DFT results

amorphous oxide with a metal composition of In:Ga:Zn = 2:3:1, O atom (bonded to 1 In and 2 Ga; 2.68 Å from the defect) at an O vacancy (charge +2; the missing O was bonded to 2 In and 1 Ga; nearest metals In at 2.1 Å, In at 2.4 Å, Ga at 2.8 Å, Ga at 3.1 Å and Zn at 3.3 Å) | DFT-r2SCAN (remark: such values missed their lab check; a learned potential made the glass; includes a lasting rearrangement of the glass) | quadrupole coupling C_Q of ¹⁷O: 6.54 MHz | field-gradient asymmetry η: 0.12
a-InGaZnO4 (cooling rate 3 K/ps), O atom (bonded to 1 In, 1 Ga and 1 Zn; 2.49 Å from the defect) at interstitial H (charge -1; as H on metal; nearest metals In at 1.8 Å, Zn at 2.5 Å, Ga at 2.9 Å, In at 3.1 Å and Ga at 3.1 Å) | LAK on r2SCAN geometries (remark: such values missed their lab check; a learned potential made the glass; usually not the lowest form at this charge; includes a lasting rearrangement of the glass) | quadrupole coupling C_Q of ¹⁷O: 4.32 MHz
In-Ga-O in the amorphous phase (In:Ga at. ratio 1:2), O atom (bonded to 2 In and 1 Ga at 1.95 to 2.15 Å), defect-free quenched configuration #4 | HSE06 on r2SCAN geometries (remark: such values missed their lab check; a learned potential made the glass) | quadrupole coupling C_Q of ¹⁷O: 5.75 MHz
amorphous In-Ga oxide (In:Ga = 3:1), O atom (bonded to 4 In at 2.09 to 2.41 Å), defect-free, quenched sample 8 | DFT-r2SCAN (remark: such values missed their lab check; a learned potential made the glass; the sign means little, as η is near 1) | quadrupole coupling C_Q of ¹⁷O: 3.03 MHz | field-gradient asymmetry η: 0.93
amorphous In-Zn oxide (In:Zn = 5:1), O atom (bonded to 3 In and 1 Zn; 3.12 Å from the defect) at interstitial H (charge -1; as a hydroxyl; nearest metals Zn at 2.5 Å, Zn at 2.6 Å, In at 2.7 Å, In at 2.7 Å and In at 2.8 Å) | HSE06 on r2SCAN geometries (remark: such values missed their lab check; a learned potential made the glass; it may ionize in a larger cell; metals trap two of the electrons, and in HSE06 such forms are almost never as stable as charge +1) | quadrupole coupling C_Q of ¹⁷O: 2.72 MHz
amorphous In-Zn oxide (In:Zn = 1:2), O atom (bonded to 1 In and 3 Zn at 1.98 to 2.15 Å), defect-free, quenched sample 4 | HSE06 on r2SCAN geometries (remark: such values missed their lab check; a learned potential made the glass) | quadrupole coupling C_Q of ¹⁷O: -1.93 MHz
amorphous In-Zn oxide (In:Zn = 1:5), O atom (bonded to 1 In and 3 Zn; 3.16 Å from the defect) at an O vacancy (charge +2; the missing O was bonded to 4 Zn; nearest metals Zn at 2.2 Å, Zn at 2.2 Å, Zn at 2.3 Å, Zn at 2.6 Å and In at 2.9 Å) | DFT-r2SCAN (remark: such values missed their lab check; a learned potential made the glass) | quadrupole coupling C_Q of ¹⁷O: 2.67 MHz | field-gradient asymmetry η: 0.15
amorphous oxide with a metal composition of In:Ga:Zn = 1:2:1, O atom (bonded to 3 Ga and 1 Zn at 1.85 to 2.36 Å), defect-free quenched configuration #7 | DFT-r2SCAN (remark: such values missed their lab check; a learned potential made the glass) | quadrupole coupling C_Q of ¹⁷O: 2.79 MHz | field-gradient asymmetry η: 0.26
amorphous In-Ga-Zn oxide (In:Ga:Zn = 3:2:1), O atom (bonded to 2 In and 2 Zn at 2.05 to 2.22 Å), defect-free, quenched sample 5 | HSE06 on r2SCAN geometries (remark: such values missed their lab check; a learned potential made the glass) | quadrupole coupling C_Q of ¹⁷O: 2.93 MHz
amorphous oxide with a metal composition of In:Ga:Zn = 2:1:3, O atom (bonded to 2 In, 1 Ga and 1 Zn; to 1 In, 1 Ga and 1 Zn without the defect; 3.89 Å from the defect) at interstitial H (charge -1; as H on metal; nearest metals Ga at 1.6 Å, Zn at 1.9 Å, Zn at 3.1 Å, In at 3.2 Å and In at 3.3 Å) | DFT-r2SCAN (remark: such values missed their lab check; a learned potential made the glass; usually not the lowest form at this charge; includes a lasting rearrangement of the glass) | quadrupole coupling C_Q of ¹⁷O: 3.30 MHz | field-gradient asymmetry η: 0.48
amorphous In-Zn oxide (In:Zn = 1:1), O atom (bonded to 4 In; 2.96 Å from the defect) at an O vacancy (charge 0; the missing O was bonded to 2 In and 2 Zn; nearest metals In at 1.7 Å, In at 2.0 Å, Zn at 2.1 Å, Zn at 2.5 Å and In at 3.6 Å) | HSE06 on r2SCAN geometries (remark: such values missed their lab check; a learned potential made the glass) | quadrupole coupling C_Q of ¹⁷O: 1.71 MHz
In-Zn-O in the amorphous phase (In:Zn at. ratio 2:1), O atom (bonded to 3 In and 1 Zn at 2.00 to 2.30 Å), defect-free quenched configuration #8 | DFT-r2SCAN (remark: such values missed their lab check; a learned potential made the glass) | quadrupole coupling C_Q of ¹⁷O: 1.83 MHz | field-gradient asymmetry η: 0.88
In-Ga-O in the amorphous phase (In:Ga at. ratio 1:5), O atom (bonded to 3 Ga; 2.46 Å from the defect) at an O vacancy with two H 3.9 and 4.1 Å away (charge 0; as two H on metals; the missing O was bonded to 3 Ga; the metals nearest to the vacant site are Ga at 2.1 Å, Ga at 2.1 Å, Ga at 2.8 Å, Ga at 2.9 Å and Ga at 2.9 Å) | LAK on r2SCAN geometries (remark: such values missed their lab check; a learned potential made the glass; includes a lasting rearrangement of the glass) | quadrupole coupling C_Q of ¹⁷O: 5.20 MHz
amorphous oxide with a metal composition of In:Ga:Zn = 5:1:6, O atom (bonded to 3 In; 2.98 Å from the defect) at an O vacancy holding one H (charge -1; as H on metal; the missing O was bonded to 2 In and 2 Zn; nearest metals Zn at 2.0 Å, In at 2.0 Å, Zn at 2.2 Å, In at 2.4 Å and Zn at 3.1 Å) | HSE06 on r2SCAN geometries (remark: such values missed their lab check; a learned potential made the glass; it may ionize in a larger cell; metals trap two of the electrons, and in HSE06 such forms are almost never as stable as charge +1) | quadrupole coupling C_Q of ¹⁷O: 5.00 MHz
In-Ga-O in the amorphous phase (In:Ga at. ratio 2:1), O atom (bonded to 2 In and 1 Ga at 1.85 to 2.11 Å), defect-free quenched configuration #4 | DFT-r2SCAN (remark: such values missed their lab check; a learned potential made the glass) | quadrupole coupling C_Q of ¹⁷O: 4.28 MHz | field-gradient asymmetry η: 0.40
amorphous oxide with a metal composition of In:Ga:Zn = 3:1:1, O atom (bonded to 3 In; 3.08 Å from the defect) at interstitial H (charge -1; as a hydroxyl; nearest metals Ga at 2.5 Å, In at 2.6 Å, In at 2.6 Å, Ga at 2.6 Å and In at 3.1 Å) | DFT-r2SCAN (remark: such values missed their lab check; a learned potential made the glass; metals trap two of the electrons, and in HSE06 such forms are almost never as stable as charge +1) | quadrupole coupling C_Q of ¹⁷O: 4.47 MHz | field-gradient asymmetry η: 0.53
Ga-Zn-O in the amorphous phase (Ga:Zn at. ratio 5:1), O atom (bonded to 3 Ga; 3.88 Å from the defect) at an O vacancy (charge +2; the missing O was bonded to 3 Ga; nearest metals Ga at 2.3 Å, Ga at 2.3 Å, Ga at 2.9 Å, Ga at 3.0 Å and Zn at 3.3 Å) | LAK on r2SCAN geometries (remark: such values missed their lab check; a learned potential made the glass; includes a lasting rearrangement of the glass) | quadrupole coupling C_Q of ¹⁷O: 4.19 MHz
Ga-Zn-O in the amorphous phase (Ga:Zn at. ratio 1:1), O atom (bonded to 2 Ga and 2 Zn; 3.55 Å from the defect) at interstitial H (charge -1; as a hydroxyl; nearest metals Zn at 2.6 Å, Ga at 2.6 Å, Zn at 2.7 Å, Zn at 2.8 Å and Ga at 2.9 Å) | DFT-r2SCAN (remark: such values missed their lab check; a learned potential made the glass; metals trap two of the electrons; the sign means little, as η is near 1) | quadrupole coupling C_Q of ¹⁷O: -2.56 MHz | field-gradient asymmetry η: 0.90
amorphous oxide with a metal composition of In:Ga:Zn = 1:1:2, O atom (bonded to 1 In, 1 Ga and 2 Zn; 2.94 Å from the defect) at interstitial H (charge -1; as H on metal; nearest metals Zn at 1.6 Å, Zn at 1.9 Å, Ga at 2.5 Å, Zn at 2.6 Å and Ga at 3.0 Å) | DFT-r2SCAN (remark: such values missed their lab check; a learned potential made the glass; usually not the lowest form at this charge) | quadrupole coupling C_Q of ¹⁷O: -2.94 MHz | field-gradient asymmetry η: 0.43
In-Ga-O in the amorphous phase (In:Ga at. ratio 1:1), O atom (bonded to 1 In and 2 Ga; 3.92 Å from the defect) at an O vacancy (charge +2; the missing O was bonded to 1 In and 2 Ga; nearest metals Ga at 1.7 Å, Ga at 1.8 Å, In at 2.1 Å, Ga at 2.9 Å and Ga at 3.2 Å) | HSE06 on r2SCAN geometries (remark: such values missed their lab check; a learned potential made the glass; includes a lasting rearrangement of the glass) | quadrupole coupling C_Q of ¹⁷O: 5.78 MHz
amorphous In-Ga-Zn oxide (In:Ga:Zn = 1:3:6), O atom (bonded to 1 In, 1 Ga and 1 Zn; 3.78 Å from the defect) at an O vacancy holding one H (charge +1; as H on metal; the missing O was bonded to 3 In and 1 Zn; nearest metals In at 2.2 Å, In at 2.5 Å, Zn at 2.5 Å, In at 2.5 Å and In at 3.0 Å) | DFT-r2SCAN (remark: such values missed their lab check; a learned potential made the glass) | quadrupole coupling C_Q of ¹⁷O: 4.55 MHz | field-gradient asymmetry η: 0.86
amorphous In-Ga-Zn oxide (In:Ga:Zn = 2:1:2), O atom (bonded to 1 In and 2 Zn at 1.91 to 2.07 Å), defect-free, quenched sample 7 | DFT-r2SCAN (remark: such values missed their lab check; a learned potential made the glass) | quadrupole coupling C_Q of ¹⁷O: 4.97 MHz | field-gradient asymmetry η: 0.53
amorphous Ga-Zn oxide (Ga:Zn = 2:1), O atom (bonded to 3 Ga; 3.04 Å from the defect) at an O vacancy holding two H (charge +2; as one H on metal and a hydroxyl; the missing O was bonded to 2 Ga and 1 Zn; nearest metals Ga at 1.7 Å, Zn at 2.0 Å, Ga at 2.5 Å, Zn at 2.9 Å and Ga at 3.1 Å) | DFT-r2SCAN (remark: such values missed their lab check; a learned potential made the glass; includes a lasting rearrangement of the glass) | quadrupole coupling C_Q of ¹⁷O: 5.75 MHz | field-gradient asymmetry η: 0.38
amorphous oxide with a metal composition of In:Ga:Zn = 1:3:2, O atom (bonded to 2 Ga and 2 Zn; to 2 Ga and 1 Zn without the defect; 3.88 Å from the defect) at interstitial H (charge -1; as a hydroxyl; nearest metals Zn at 2.4 Å, Zn at 2.4 Å, Zn at 2.4 Å, Ga at 2.6 Å and In at 2.7 Å) | LAK on r2SCAN geometries (remark: such values missed their lab check; a learned potential made the glass; metals trap two of the electrons, and in HSE06 such forms are almost never as stable as charge +1; includes a lasting rearrangement of the glass) | quadrupole coupling C_Q of ¹⁷O: -2.46 MHz